Computed values

compound & symmetry & theory & remark & result \\
\hline
monoclinic PbAtBr$_{2}$ & C2/m, No. 12 & r2SCAN+rVV10 & - & main component V$_{zz}$ of the EFG tensor at Pb -5.30 ×10²¹ V/m²; electric field gradient asymmetry η at the lead nucleus 0.50; main component V$_{zz}$ of the EFG tensor at At 271 ×10²¹ V/m²; electric field gradient asymmetry η at the astatine nucleus 0.20 \\
tetragonal ZrPuH$_{4}$ & P4/mmm, No. 123 & DFT-r2SCAN & - & heat of formation -0.6 eV atom⁻¹ \\
monoclinic Pt$_{3}$FeMn & C2/c, No. 15 & DFT-r2SCAN & - & D(E$_{F}$) with spin-orbit interaction 0.54 per eV per atom; spin-orbit-corrected cohesive energy E$_{coh}$ 5.08 eV atom⁻¹ \\
orthorhombic Rh$_{5}$CoY$_{6}$ & Cmmm, No. 65 & DFT-r2SCAN & - & electron occupation of the 4d subshell per yttrium atom 2.0; normalized first moment of the occupied Y 4d projected density of states about E$_{F}$ -2.35 eV; electron occupation of the 3d subshell per cobalt atom 7.8; normalized first moment of the occupied Co 3d projected density of states about E$_{F}$ -1.80 eV; electron occupation of the 4d subshell per rhodium atom 8.4; normalized first moment of the occupied Rh 4d projected density of states about E$_{F}$ -2.44 eV \\
orthorhombic CrTi$_{2}$ & Cmcm, No. 63 & DFT-r2SCAN & - & plasma frequency ω$_{p}$ 1.65 eV; RMS Fermi velocity 1.55 ×10⁵ m/s; electrical resistivity times electron MFP 32.7 ×10⁻¹⁶ Ω m²; lowest Drude plasma frequency 1.29 eV; maximum Drude plasma frequency 1.94 eV; ρ$_{0λ}$ along the best axis 24.2 ×10⁻¹⁶ Ω m² \\
hexagonal TaRb$_{3}$F$_{8}$ & P6$_{3}$mc, No. 186 & DFT-r2SCAN & - & average Bader volume per Rb atom 25.1 Å3; average Bader volume per Ta atom 8.6 Å3; average Bader volume per F atom 15.4 Å3 \\
Ca2YRhO6 & P21/c & DFT-r2SCAN & - & Ca 3d PDOS at E$_{F}$ (states/eV/Ca atom) 0.044; Y 4d PDOS at E$_{F}$ (states/eV/Y atom) 0.073; Rh 4d PDOS at E$_{F}$ (states/eV/Rh atom) 1.96; O 2p PDOS at E$_{F}$ (states/eV/O atom) 0.26 \\
monoclinic Pt$_{5}$Ni$_{5}$Mo$_{2}$ & C2/m, No. 12 & DFT-r2SCAN & - & average volume per atom 13 Å³ per atom \\
trigonal NaCsPH & P3m1, No. 156 & r2SCAN+rVV10 & - & nearest-neighbour P–H distance 1.44 Å; nearest-neighbour Na–P distance 2.93 Å; nearest-neighbour Cs–H distance 3.09 Å \\
Ba3Ga2Al3 & P63/mmc & DFT-r2SCAN & - & incompressibility 39 GPa \\
rhombohedral IrRuBa$_{2}$O$_{6}$ & R-3m, No. 166 & DFT-r2SCAN & - & band gap pressure coefficient -32.3 meV/GPa; calculated hydrostatic deformation potential of the gap (dE_g/dlnV) 3.86 eV; calculated dE_g^dir/d ln V 0.73 eV; relative change in magnetic moment per unit volumetric strain, (dM/M)/(dV/V) 1.19; inverse volume compressibility 119 GPa \\
hexagonal Ge2Sb2Te5 & P-3m1 & r2SCAN+rVV10 & - & magnitude of the Sb quadrupole coupling constant 37.6 MHz; highest ν$_{NQR}$(Sb) 11.3 MHz \\
tetragonal Ni$_{4}$Y$_{2}$As$_{3}$P & P-4m2, No. 115 & DFT-r2SCAN & - & density of states at the Fermi level 0.32 per eV per atom \\
Ni5CuGa6 & Cmmm & DFT-r2SCAN & - & avg. Im ε$_{inter}$ for λ from 800 to 2500 nm 8.9 \\
monoclinic Nb$_{2}$HgO$_{6}$ & C2/m, No. 12 & DFT-r2SCAN & - & nearest-neighbour Nb–O distance 1.77 Å; nearest-neighbour Hg–O distance 2.14 Å \\
monoclinic FeRaF$_{6}$ & C2/m, No. 12 & r2SCAN+U & - & ⟨q$_{Bader}$⟩(Ra) 1.82 e; ⟨q$_{Bader}$⟩(Fe) 2.24 e; ⟨q$_{Bader}$⟩(F) -0.68 e \\
orthorhombic Al$_{3}$PtY & Pnma, No. 62 & DFT-r2SCAN & - & volume-normalised absorption cross-section of a small spherical particle in water over 400–700 nm 15 μm²/μm³; volume-normalised absorption cross-section of a small spherical particle in water over 700–1350 nm 6.5 μm²/μm³ \\
triclinic W$_{4}$MgSr$_{6}$O$_{18}$ & P1, No. 1 & r2SCAN+U & - & heat of formation -2.8 eV atom⁻¹ \\
tetragonal Pr$_{2}$SrSe$_{4}$ & I-42d, No. 122 & r2SCAN+rVV10 & - & m$_{h}$ (∥ ab) 0.62 mₑ; c-axis hole mass m$_{h}$,c 10 mₑ \\
tetragonal Al$_{3}$Ir$_{2}$Rh & P4/mmm, No. 123 & DFT-r2SCAN & - & incompressibility 240 GPa \\
tetragonal RuLaSi & P4/nmm, No. 129 & DFT-r2SCAN & - & G 40.8 GPa; elastic modulus (E) 103 GPa; ν 0.26; crystal density 6.86 g/cm3; inverse volume compressibility 57.6 GPa; elastic anisotropy index Aᵁ 2.8 \\
monoclinic AgNI & P2$_{1}$/c, No. 14 & r2SCAN+rVV10 & - & electron occupation of the 4d subshell per silver atom 9.9; centroid of the occupied Ag 4d PDOS (E$_{VBM}$ = 0) -3.34 eV; electron occupation of the 2p subshell per nitrogen atom 3.0; centroid of the occupied N 2p PDOS (E$_{VBM}$ = 0) -6.03 eV; electron occupation of the 5p subshell per iodine atom 5.4; centroid of the occupied I 5p PDOS (E$_{VBM}$ = 0) -2.17 eV \\
monoclinic ZnRb$_{2}$Sb$_{2}$ & C2/m, No. 12 & r2SCAN+rVV10 & - & D(E$_{F}$) with spin-orbit interaction 0.05 per eV per atom \\
tetragonal Al$_{6}$CrHf & P4/mmm, No. 123 & DFT-r2SCAN & - & electron occupation of the 5d subshell per hafnium atom 3.6; normalized first moment of the occupied Hf 5d projected density of states about E$_{F}$ -2.78 eV; electron occupation of the 3d subshell per chromium atom 5.3; normalized first moment of the occupied Cr 3d projected density of states about E$_{F}$ -2.21 eV; electron occupation of the 3p subshell per aluminum atom 2.2; normalized first moment of the occupied Al 3p projected density of states about E$_{F}$ -4.26 eV \\
orthorhombic Zn$_{2}$Ni$_{4}$Y$_{3}$ & Amm2, No. 38 & DFT-r2SCAN & - & plasma frequency ω$_{p}$ 3.91 eV; RMS Fermi velocity 3.78 ×10⁵ m/s; electrical resistivity times electron MFP 12.9 ×10⁻¹⁶ Ω m²; lowest Drude plasma frequency 3.50 eV; maximum Drude plasma frequency 4.36 eV; ρ$_{0λ}$ along the best axis 9.93 ×10⁻¹⁶ Ω m² \\
monoclinic Fe$_{2}$Mo$_{2}$O$_{7}$(SeO$_{3}$)$_{2}$·H$_{2}$O & C2/c, No. 15 & r2SCAN+U shifted to the HSE06 gap & - & refractive index approximately perpendicular to (001) at a wavelength of 589 nm 2.05; refractive index for 589 nm light polarised parallel to the b-axis 2.21; principal refractive index at 589 nm (9° from a) 2.22 \\
orthorhombic K$_{2}$Mn$_{3}$(SO$_{4}$)$_{3}$(OH)$_{2}$·2H$_{2}$O & Cmc2$_{1}$, No. 36 & r2SCAN+U & - & effective electron mass in the c direction 0.51 mₑ; conduction-band effective mass along b 0.53 mₑ; electron effective mass along a 0.60 mₑ \\
tetragonal Pd$_{12}$ZrMg$_{3}$ & P4/mmm, No. 123 & DFT-r2SCAN & - & reflectivity for light of wavelength 450 nm 60 %; reflectivity for light of wavelength 550 nm 61 %; reflectivity for light of wavelength 633 nm 56 %; reflectivity for light of wavelength 650 nm 56 % \\
TbPdGa2 & Cmcm & DFT-r2SCAN & metallic, and in good metals electrons carry most of the heat & K/μ 1.98; longitudinal elastic wave velocity (v$_{l}$) 4.43 km/s; shear wave velocity 2.43 km/s; Debye sound velocity v$_{D}$ 2.71 km/s; Debye temperature 306 K; minimum phonon thermal conductivity 0.74 W/(m·K) \\
hexagonal Bi$_{3}$La$_{3}$Ca$_{2}$ & P6$_{3}$/mcm, No. 193 & r2SCAN+rVV10 & - & heat of formation -1.0 eV atom⁻¹ \\
orthorhombic MnSc$_{3}$C$_{3}$ & Cmcm, No. 63 & DFT-r2SCAN & - & Sc 3d PDOS at E$_{F}$ (states/eV/Sc atom) 0.64; Mn 3d PDOS at E$_{F}$ (states/eV/Mn atom) 1.12; C 2p PDOS at E$_{F}$ (states/eV/C atom) 0.22 \\
trigonal Cd$_{2}$TeS & P3m1, No. 156 & r2SCAN+rVV10 shifted to the HSE06 gap & - & long-wavelength refractive index 2.53; high-frequency dielectric constant ε$_{∞}$ 6.42; 589 nm refractive index 2.66; birefringence in the long-wavelength limit 0.030; optical birefringence at 589 nm 0.147; photon energy hν at the 1 per micron onset of direct absorption 0.97 eV \\